{"compound": "Ti2Al3", "space_group": "P4/m", "method": "the RPA on formation and cohesion (on PBEsol's orbitals)", "remark": "from hcp Ti", "RPA-calculated E_form [eV/atom]": -0.42}
{"compound": "Eu2BN2I", "space_group": "C2/m", "method": "r2SCAN", "maximum local magnetic moment [μB]": 6.68, "μ_0M [T]": 1.15, "energy change from FM to the most stable non-FM ordering [meV per magnetic atom]": 4}
{"compound": "TiSrAs₂O₆", "space_group": "R3̄, no. 148", "method": "r2SCAN", "ρ_calc [g/cm³]": 4.60, "formation energy ΔE_cp relative to the most competing phases [meV/atom]": 176, "cohesive energy per atom [eV/atom]": 5.12}
{"compound": "MoBO₄", "space_group": "I4₁/amd, no. 141", "method": "r2SCAN+U", "maximum local magnetic moment [μB]": 0.58, "μ_0M [T]": 0.00, "energy change from FM to the most stable non-FM ordering [meV per magnetic atom]": -44}